| crystal | space group | method | electronic density of states N(E_F) with SO coupling [per eV per atom] |
|---|---|---|---|
| K2PuSnTe4 | P2/m | r2SCAN+rVV10 | 0.41 |